Calculated properties

Calculations on freestanding monolayer h-BN with CH$_{2}$ at the N site with rev-vdW-DF2 (remark: the same atoms are lower as another defect; the conduction band edge is a weakly bound state; such values missed their lab check) yield an E$_{c}$ − ε(+1/0) of 2.88 eV and an E$_{c}$ − ε(0/-1) of 2.31 eV.

With harmonic transition-state theory on RPBE//rev-vdW-DF2, we obtain for SiF$_{2}$CH$_{3}$(a) → CH$_{3}$(a) + SiF$_{2}$(a), Ti$_{5}$Si$_{3}$(0001), Si/Ti termination (remark: the program warned about an electronic state) a log10(k$_{f}$/s⁻¹) at 200 °C of -3.3, a log10(k$_{f}$/s⁻¹) at 300 °C of -0.4, a log10(k$_{f}$/s⁻¹) at 400 °C of 1.6 and a log10 k$_{b}$ (s⁻¹ per site, unit coverages) at 300 °C of 0.2.

Calculations on a Zn atom (neighbours O at 1.91, 1.91 and 2.06 Å; H at 1.64 Å; nearest metal Ga at 3.01 Å; 1.64 Å from the defect) at an O vacancy with one H 2.6 Å away (charge -1; as H on metal; the missing O was bonded to 3 In and 1 Zn; the metals nearest to the vacant site are Ga at 1.7 Å, In at 1.7 Å, In at 2.5 Å, In at 2.9 Å and Zn at 3.2 Å) in amorphous multicomponent oxide with In, Ga and Zn cations in a mole ratio of 4:1:1 with LAK on r2SCAN geometries (remark: such values missed their lab check; a learned potential made the glass; metals trap two of the electrons, and in HSE06 such forms are almost never as stable as charge +1; the sign means little, as η is near 1) yield a ⁶⁷Zn C_Q of -18.4 MHz and an EFG asymmetry parameter η of 0.98.

With r2SCAN on r2SCAN+rVV10 geometries, we obtain for a C atom (in a molecule with no bond to the surface; bonded to H, 2 C and Mo; one of 12 alike) of intact adsorbed Mo(C6H6)2 on SiO$_{2}$(101) (α-cristobalite, single SiOH: 4.9 nm⁻²) (coverage 0.61 per nm²) an atoms-in-molecules (AIM) charge on C in the ground state of -0.11 e, a QTAIM charge of C in the presence of the core hole, including the hole's charge of -1.25 e, a gain in QTAIM electron population of the adsorbate due to the core hole (exaggerates the charge transfer) of 0.05 and a spread of the C 1s initial-state shifts across like atoms (highest minus lowest) of 0.14 eV.

With RPBE//r2SCAN+rVV10, we obtain for the reaction Si* + F* + HBr(g) → SiBr* + HF(g) at a top Si atom (originally bonded to 3 N and 1 F) on β-Si3N4(0001) with 6.0 F and 6.0 NH per nm² (1.50 nm² cell) (remark: not checked against measurements) a ΔE$_{rxn}$ for the ligand-uptake step of 0.79 eV.

Calculations on the reaction Al(C2H5)2(Cp)* → Al(C2H5)(Cp)* + C2H5* on Al/Cu-terminated η2-CuAl(001) (axes b < c < a) with r2SCAN+rVV10//rev-vdW-DF2 (remark: this method puts whole depositions too far uphill; an adsorbate's ring lies on the surface, and has nearly left its metal) yield a reaction energy with each species adsorbed separately of -0.08 eV.

Calculations on an O atom (bonded to 4 In; 3.93 Å from the defect) at interstitial H (charge +1; as a hydroxyl; nearest metals In at 2.4 Å, In at 2.6 Å, In at 2.6 Å, In at 2.8 Å and In at 2.9 Å) in indium gallium oxide (amorphous, 3 In per 1 Ga) with DFT (r2SCAN) (remark: such values missed their lab check; a learned potential made the glass) yield a C_Q (e²qQ/h) of ¹⁷O of -2.74 MHz and an EFG asymmetry parameter η of 0.30.

With hybrid DFT (HSE06), we obtain for a defect pair of a N-on-O substitution and an Y-on-Zr substitution in zircon-type ZrSiO$_{4}$ (charge 0, spin 1, about Cs symmetry, nucleus: Y with 7 O at 2.20 to 2.38 Å and 1 N at 2.69 Å, part of the defect, 2.69 Å from the atom with the most spin) (remark: the isotropic part lacks core polarization) an isotropic part of the ⁸⁹Y hyperfine tensor of 0.62 MHz and an anisotropic ⁸⁹Y hyperfine parameter b (A∥ = a + 2b) of -1.18 MHz.

Calculations on a near-interface Si vacancy in SiO$_{2}$/Si(111) (1.9 Å into the Si from interface 1, at a site bonded to 4 Si, Fermi level at the VBM of Si, against Si) with hybrid DFT (HSE06) (remark: one site in one model; not checked against measurements) yield a ΔH$_{f}$ (q = +2) of 3.27 eV and a ΔH$_{f}$ (q = +1) of 3.15 eV.

With DD-r2SCAN, we obtain for a Ti-on-Zn substitution in zincblende ZnSe (F-43m, #216) (net spin 1 μB at charge +1 and 2 μB at charge 0) (remark: such values missed their lab check) an E$_{rel}$ (q = +1, from the q = 0 geometry) of 0.33 eV, a Huang-Rhys parameter for charge state +1, from the relaxed geometry of charge state 0 of 14, an effective phonon energy ħΩ in charge state +1, along the +1/0 configuration coordinate of 22 meV, an E$_{rel}$ (q = 0, from the q = +1 geometry) of 0.33 eV, a Huang-Rhys parameter for charge state 0, from the relaxed geometry of charge state +1 of 14 and an effective phonon energy ħΩ in charge state 0, along the +1/0 configuration coordinate of 22 meV.

Calculations on an Os-on-Zr substitution in monoclinic ZrO$_{2}$ (P2$_{1}$/c, #14) (charge +2, spin 1, about C1 symmetry, nucleus: Zr with 7 O at 2.04 to 2.27 Å, 3.46 Å from the atom with the most spin) with PBEsol on HSE06 geometries (remark: not checked against measurements) yield a quadrupolar coupling constant of ⁹¹Zr of -27.5 MHz.

Calculations on a defect pair of a Si-on-Hf substitution and a native O interstitial in polar orthorhombic HfO$_{2}$ (Pca2$_{1}$, #29) (charge +2, at a 3-fold site of O, C1 symmetry, local vibrational mode: the 4th highest of 4, mainly a stretch of O-O) with DFT (r2SCAN) (remark: its lab check passed, but had no case like this) yield a harmonic wavenumber shift Δν̃ of the doubly ¹⁸O-labeled defect relative to the ¹⁶O/¹⁶O defect of -19.7 1/cm and an isotopic shift in harmonic frequency on substituting ¹⁸O for ¹⁶O at a site 1.49 Å from the defect's O of -22.3 1/cm.

Calculations on the aqueous cleavage of the Si-N bond of Si(NH2)2(OH)-NHSiH3 (a cluster model of silicon nitride) by water (1 further explicit water, in pure water, associative path) with ωB97M-V/C-PCM//B3LYP-D4 (remark: this method missed its lab check; ωB97M-V's Si-N barriers are far below those from measured etch rates) yield an overall free-energy barrier ΔG‡ (25 °C, largest climb from the reactants or any earlier minimum) of 80.7 kJ/mol and a log10(k$_{Eyring}$/s⁻¹) per bond at 25 °C in pure water of -1.3.

With DFT (r2SCAN), we obtain for a Ga atom (bonded to 5 O at 1.85 to 2.01 Å) in gallium zinc oxide (amorphous, 5 Ga per 1 Zn) (defect-free, quenched sample 8) (remark: such values missed their lab check; a learned potential made the glass) a nuclear quadrupole coupling constant C_Q of ⁷¹Ga of 6.6 MHz and an EFG asymmetry parameter η of 0.21.

With hybrid DFT (HSE06), we obtain for a defect pair of a Mg-on-Al substitution and a N vacancy defect in w-AlN (charge -1, spin 1/2, about Cs symmetry, nucleus: Al with 3 N at 1.90 Å, with the most spin) (remark: the isotropic part lacks core polarization) a smallest-magnitude principal component of A(²⁷Al) of 386 MHz, a principal ²⁷Al hyperfine coupling of second-largest magnitude of 387 MHz and an aluminum-27 A-tensor principal value with the largest magnitude of 467 MHz.

With DFT (LDA), we obtain for the SnS-type SiTe monolayer (relaxed from a polar start) (remark: not checked against measurements; another form is lower than the polar one) a theoretical electronic band gap of 0.2 eV.

With LAK on r2SCAN geometries, we obtain for a Zn atom (bonded to 4 O; 3.29 Å from the defect) at interstitial H (charge -1; as a hydroxyl; nearest metals Zn at 2.4 Å, Zn at 2.5 Å, Zn at 2.6 Å, Zn at 2.7 Å and In at 2.8 Å) in amorphous In-Ga-Zn oxide (In:Ga:Zn = 1:1:2) (remark: such values missed their lab check; a learned potential made the glass; it may ionize in a larger cell; metals trap two of the electrons, and in HSE06 such forms are almost never as stable as charge +1) a ⁶⁷Zn C_Q of -20.7 MHz.

With PBEsol on r2SCAN geometries, we obtain for the Si knock-on in Si$_{2}$N$_{2}$O (sinoite structure, axes c < b < a, bonded to 3 N and 1 O, 200-atom cell at 0 K, kicked along [-1 -0.34 0.94], 36° from pointing at a bonded neighbour, on a line that passes 0.9 Å from the N atom 3.8 Å ahead, one trajectory after a recoil of 32.6 eV) (remark: not checked against measurements; run without spin, though a magnetic state lies lower) a stored energy of the relaxed damage of 14.61 eV.

With ωB97M-V/SMD//B3LYP-D4, we obtain for H$_{3}$PO$_{4}$-mediated Si–N bond breaking with H$_{3}$O⁺ participation in the Si(NH$_{2}$)(OH)$_{2}$-NH$_{2}$ cluster model of SiN_x in aqueous media (3 further explicit waters, etchant at 1 mol/L, its parts already together, associative path) (remark: this method missed its lab check; the change with temperature is unreliable; ωB97M-V's Si-N barriers are far below those from measured etch rates) an overall free-energy barrier ΔG‡ (80 °C, largest climb from the reactants or any earlier minimum) of 32.6 kJ/mol, a log10 of the reaction rate per bond in 1/s from the Eyring equation at 80 °C with the preassociated etchant complex at 1 M of 8.0, an overall free-energy barrier ΔG‡ (160 °C, largest climb from the reactants or any earlier minimum) of 30.8 kJ/mol and a log10 of the reaction rate per bond in 1/s from the Eyring equation at 160 °C with the preassociated etchant complex at 1 M of 9.2.

Calculations on the aqueous cleavage of the Si-O bond of Si(OH)2F-OSiH3 (a cluster model of SiO2) by H3PO4 (no further explicit waters, etchant at 1 mol/L, associative path) with ωB97M-V/SMD//B3LYP-D4 (remark: this method missed its lab check) yield an electronic energy of the reactant complex relative to the isolated reactants of -41.8 kJ/mol, a ΔE‡_el (separated reactants → TS1, Si-O bond formation) of -24.2 kJ/mol, a ΔE$_{el}$ (separated reactants → INT1 adduct) of -28.3 kJ/mol, an electronic energy of the second transition state (hydrogen transfer) with respect to the isolated reactants of 6.1 kJ/mol, an electronic energy of the second intermediate (adduct) relative to the isolated reactants of -8.6 kJ/mol and an electronic energy of the third transition state (Si–O bond breaking) with respect to the separated reactants of -7.9 kJ/mol.

Calculations on a defect pair of a Cl-on-S substitution and H at an interstitial site in 2H-WS$_{2}$ (P6$_{3}$/mmc, #194) (2H polytype, at the measured lattice, charge 0, Cs symmetry, local vibrational mode: the highest of 6, mainly a stretch of W-H) with hybrid DFT (HSE06) yield a ν$_{harm}$ of 2371 1/cm.

Calculations on Pb at the Σ5 (210)[001] symmetric tilt grain boundary in bcc Mo (one solute atom per 0.89 nm²) with DFT (r2SCAN) (remark: not checked against measurements) yield a free-surface segregation energy, ΔE$_{seg}$^FS, relative to substitutional solute in bulk Mo, for the lowest-energy site on either fracture surface (negative = segregation favored) of -4.25 eV.

With RPBE on r2SCAN geometries, we obtain for a Be-on-N substitution in ZrN (Fm-3m, #225) (remark: not checked against measurements) a heat of solution of beryllium (references: bulk Be, N$_{2}$) of 4.07 eV.

Calculations on an O atom (bonded to 1 In and 3 Zn; 3.29 Å from the defect) at interstitial H (charge -1; as a hydroxyl; nearest metals Zn at 2.4 Å, Zn at 2.5 Å, Zn at 2.7 Å, Zn at 2.8 Å and Zn at 2.8 Å) in indium zinc oxide (amorphous, 1 In per 5 Zn) with DFT (r2SCAN) (remark: not checked against measurements; a learned potential made the glass; it may ionize in a larger cell; metals trap two of the electrons, and in HSE06 such forms are almost never as stable as charge +1; without the cell's charged background, about 0.2 eV higher per unit of positive charge; with the core hole its sign may differ) yield an initial-state O 1s core-level binding energy shift relative to the O average in the defect-free film of -0.05 eV and an initial-state oxygen 1s core-electron binding energy minus that of the same atom without the defect of -0.07 eV.